Computed values

rev-vdW-DF2 run on the reaction Al(CH3)ClF* → AlClF* + CH3* on Al/Ir-terminated IrAl(110) (remark: this method puts whole depositions too far uphill) finished: reaction energy (each species adsorbed separately) = -0.13 eV
optB88-vdW on rev-vdW-DF2 geometries run on unmodified WO₃(001) in the monoclinic phase, ordered monolayer of the alcohol C18H38O (R-OH → RO* + H*, R = octadecyl, H* on a surface anion), Γ = 1.84 molecules nm⁻², 1/cell (remark: this kind of calculation missed its lab check; such changes were mostly too negative; protons moved, so the layer isn't quite the equation's product) finished: change in work function on coating (the step in the vacuum level, with no band bending) = -1.19 eV
HSE06 on r²SCAN+rVV10 geometries run on indium-doped rocksalt ZnO, dopant site fraction 4.17%, compensating cation-vacancy site fraction 2.08%, zero stress, one Zn₄₅In₂O₄₈ special quasirandom structure (SQS) (remark: this method missed its lab check) finished: theoretical band gap (counting any defect levels) = 2.56 eV
r²SCAN+rVV10//rev-vdW-DF2 run on SiFN(CH₃)₂(ads) → SiN(CH₃)₂(ads) + F(ads) on Si-terminated RhSi(011) (MnP type, axes b < a < c) (remark: not checked against measurements) finished: reaction energy (each species adsorbed separately) = 0.52 eV
r²SCAN+rVV10 run on one Mg atom on free-standing monolayer 1T-SnS2 with one S vacancy in the upper face (remark: not checked against measurements; a lower state that displaces an atom of the sheet isn't counted) finished: barrier to pass through the sheet from its deepest site = 2.24 eV
r²SCAN run on NiSi in Pnma, structure type MnP, lattice parameters b < a < c, [001] tensile test under uniaxial stress conditions finished: transverse strain (along [100], at 1% tensile strain) = 0.2 %, transverse strain (along [100], at 2.5% tensile strain) = 0.5 %, transverse strain (along [100], at 5% tensile strain) = 0.8 %, transverse strain (along [100], at 7.5% tensile strain) = 2.1 %, transverse strain (along [100], at 10% tensile strain) = 2.3 %, transverse strain (along [100], at 12.5% tensile strain) = 1.7 %
CCSD(T)//ωB97X-D3(BJ) run on gaseous Al(vinyl), name: vinylaluminium (remark: not checked against measurements; more diffuse functions might bind the anion more; the ion is at best metastable) finished: adiabatic electron affinity = 0.14 eV, anion vertical detachment energy = 0.15 eV
dielectric-dependent range-separated hybrid r²SCAN run on O monovacancy in a free-standing SnO monolayer (remark: such values missed their lab check) finished: transition level above valence band (-1/-2) = 4.31 eV, transition level below conduction band (-1/-2) = 1.31 eV, transition level relative to the vacuum level (-1/-2) = -2.74 eV
r²SCAN + Boltzmann transport with a constant mean free path run on Ta₅Ni₄P₄ in I4/m, r2SCAN lattice parameters and atomic positions (remark: this method missed its lab check) finished: apparent carrier density from the size of the mean Hall coefficient at 295 K = 2.45 ×10²² cm⁻³, Hall mobility at 295 K per nm of mean free path = 1.06 cm²/(V s)
ωB97X-D3(BJ) run on gaseous SiHCl, name: chlorosilylene finished: zero-point energy = 0.213 eV
transition-state theory on ωB97M-V//r²SCAN+rVV10 run on methylated amorphous SiO2 (a model of SiOCH), with 2.8 Si-CH3 and 1.4 OH per nm², reaction [C3H8Si]H* + RuO4 → [C3H8Si]ORuO2(OH)* at a full inhibitor layer of (dimethylamino)trimethylsilane (bound by SiMe3(NMe2) + H* → SiC3H9* + C2H7N; 0.7 per nm²), 1.45 nm² cell, gas at 10 Pa (remark: not checked against measurements; an unconfirmed saddle; its electronic state is in doubt; one patch of a glass that a learned potential made; the product can fall back, so it assumes a further step that takes 1 s; the slab may have a lower form; with estimated vibrations) finished: log10 of the net rate per site in s⁻¹, ignoring competing reactions (150 °C) = -8.4, log10 of the net rate per site in s⁻¹, ignoring competing reactions (250 °C) = -6.8, log10 of the net rate per site in s⁻¹, ignoring competing reactions (350 °C) = -5.6
r²SCAN run on O vacancy with extra NH, near the a-HfO₂/a-In₂O₃ interface, 1.3 Å into the a-In₂O₃ from interface 1 (remark: one site in one model; a metastable level in HSE06; the glass itself may hold the carrier; the same calculation in HSE06 missed its lab check) finished: transition level above valence band of amorphous In2O3 (+1/0) = 0.70 eV
r²SCAN+rVV10 run on Ge(100)-(2×1):H with one H per dimer atom, reaction Ge-H* + SnCl4 → Ge-Cl* + SnHCl3, lateral cell area: 1.28 nm² finished: length of the new Ge-Cl bond in the product = 2.19 Å
RPBE + harmonic transition-state theory on rescaled r²SCAN geometries and vibrations run on excess carbon atom in a-Ta₃₆Si₁₄N₅₀, averaged over the simulated samples, no tunneling contribution (remark: not checked against measurements; the glass itself settled at a site, which makes this unsure; mostly host atoms move at a saddle, so the prefactor is poor; for H in metallic glasses such barriers are mostly above the measured ones; a learned potential made the glass; may be off by several orders of magnitude) finished: log10 of the diffusivity in m²/s (25 °C) = -51.1, log10 of the diffusivity in m²/s (100 °C) = -42.2, log10 of the diffusivity in m²/s (400 °C) = -26.3
PBEsol ΔSCF on r²SCAN+rVV10 geometries run on Ir(111)-(2×2)-O (θ = 1/4, fcc sites), C atom (bonded to H and 2 C, and to Ir of the surface) of intact adsorbed hexafluoroacetylacetone (enol), adsorbate coverage of 0.98 per nm² (remark: not checked against measurements; a bond of the surface opens) finished: core-level C 1s binding-energy shift (relative to C bonded to H and 2 C in gaseous Hhfac, after adding the adsorbate-free surface's work function) = -1.93 eV
HSE06 ΔSCF on r²SCAN+rVV10 geometries run on am-Al₂O₃ with a surface OH concentration of 7.2 per nm², Cl atom (bonded to Sn; Cl-Sn 2.39 Å; one of 2 alike) of intact adsorbed SnCl4, adsorbate coverage of 0.90 per nm² (remark: not checked against measurements; one small patch, and a learned potential made the glass; the surface is metastable, as it has a lower form) finished: core-level Cl 2p3/2 binding-energy shift (relative to Cl bonded to Sn in gaseous SnCl4) = -2.41 eV
ωB97M-V//r²SCAN+rVV10 run on GaMe3 adsorbed on amorphous HfO2 with 6.7 F per nm², coverage 0.84 per nm², intact (remark: not checked against measurements; one small patch, and a learned potential made the glass; the surface is metastable, as it has a lower form) finished: adsorption energy (negative if bound) = -1.27 eV
LAK on r²SCAN geometries run on amorphous In-Ga-Zn oxide (In:Ga:Zn = 1:3:6), O atom (bonded to 2 Ga and 2 Zn at 1.88 to 2.19 Å), defect-free, quenched sample 3 (remark: such values missed their lab check; a learned potential made the glass) finished: quadrupole coupling C_Q of ¹⁷O = 1.71 MHz
r²SCAN+rVV10//rev-vdW-DF2 run on Al(CH₃CH(CH₂)CH₃)2(Me-amd)* → Al(CH₃CH(CH₂)CH₃)(Me-amd)* + CH₃CH(CH₂)CH₃* on the Al/Ni-terminated NiAl(110) surface, Me-amd: N,N'-dimethylacetamidinate (remark: this method puts whole depositions too far uphill) finished: reaction energy (each species adsorbed separately) = -0.27 eV
HSE06 ΔSCF on r²SCAN+rVV10 geometries run on bare MgO(100), surface O atom (bonded to H and 5 Mg; donating 2 H bonds to O; 0.2 Å above the adsorbate-free surface's top heavy atom) beside reacted acetylacetone (enol) (split into C5H7O2 (on Mg) and H (on O)), coverage 0.71 per nm² (remark: other products may be lower) finished: core-level O 1s binding energy (from the vacuum level of the adsorbate-free surface, calibrated to one measured line) = 536.10 eV, core-level O 1s binding-energy shift (relative to the substrate's own line) = 2.40 eV
PBEsol on r²SCAN+rVV10 geometries run on unsupported 6-cation-layer (001) slab cleaved from ferroelectric o-Hf₀.₅Zr₀.₅O₂ (Pca21), polarized along c, alternating planes of hafnium and zirconium, ion pairs added at 1 per 26 Å², F⁻ on the positive face and H⁺ on the negative face (remark: not checked against measurements) finished: surface energy (mean of both faces, relative to the crystal and free HF at 0 K) = 1.13 J/m2, energy relative to the bulk monoclinic (P21/c) phase and free HF at 0 K = 366.2 meV per cation, energy of the crystal that it was cut from relative to the bulk monoclinic (P21/c) phase = 55.8 meV per cation
RPBE on r²SCAN+rVV10 geometries run on one Co atom on suspended single-layer 1T-PtSe₂ with a closest-spaced pair of V_Se, one per face (remark: the same calculation in r2SCAN+rVV10 missed its lab check) finished: binding energy (at its deepest site, against the free atom, positive if bound) = 3.40 eV, energy relative to the free atom (at the transition state for passing through) = -2.75 eV, energy relative to an adatom on the pristine sheet (at its deepest site) = -1.71 eV, energy relative to an adatom on the pristine sheet (at the transition state for passing through) = -1.06 eV
a collision-limit estimate on PBE0-D3(BJ) with Lindemann falloff run on gas-phase reaction PtF5 → PtF4 + F (remark: not checked against measurements; spin-orbit coupling is treated only roughly) finished: log10 of an upper bound on the rate constant in s⁻¹ (300 °C, in 100 Pa of N2) = 2.3
PBEsol + Boltzmann transport with a constant mean free path run on K3Au5Pb in Imma, r2SCAN structure, axes a < c < b (remark: the same calculation in r2SCAN missed its lab check; so anisotropic that a polycrystal's value can lie far from the mean) finished: apparent carrier density from the size of the mean Hall coefficient at 295 K = 0.206 ×10²² cm⁻³, Hall mobility at 295 K per nm of mean free path = 6.83 cm²/(V s)